Calculated properties

Crystal & Symmetry & System & Functional & Calculated electronic band gap [eV] \\
\hline
titanium orthosilicate & P2 & - & HSE06 & 5.72 \\
FeRu & Cmmm & 4 GPa & GGA-PBE & 0.00 \\
Zn4InScO7 & P63/mmc & - & HSE06 & 2.85 \\
Zr$_{2}$PbCdS$_{6}$ & Pmm2 & - & HSE06@PBE & 1.74 \\